Simulation summary

compound & theory & remark & energy of substitutional Si relative to the lowest-energy Si configuration there [eV] & energy of the Si_Rh–v_Rh pair above the most favourable Si configuration there [eV] & relative stability of the Si interstitial/interstitialcy (energy above the lowest-energy Si state there) [eV] \\
\hline
Si grain boundary diffusion along the Σ9 (221)[1$\bar{1}$0] symmetric tilt boundary in fcc Rh & DFT-PBEsol & the same calculation in r2SCAN missed its lab check & 0.00 & 1.30 & 0.16 \\